First-principles data

## amorphous InGaZnO4 of low density (5.24 g/cm³), Zn atom (bonded to 5 O; to 4 O without the defect; 2.72 Å from the defect) at interstitial H (charge +1; as a hydroxyl; nearest metals Ga at 2.5 Å, Zn at 2.7 Å, In at 2.9 Å, Ga at 3.0 Å and In at 3.0 Å)
DFT (r2SCAN) results
remark: not checked against measurements; a learned potential made the glass; without the cell's charged background, about 0.2 eV higher per unit of positive charge; with the core hole its sign may differ
Zn 1s binding energy shift in the initial-state approximation, relative to the Zn mean in the pristine film: 0.32 eV
Zn 1s binding energy shift in the initial-state approximation, relative to the same atom without the defect: 0.41 eV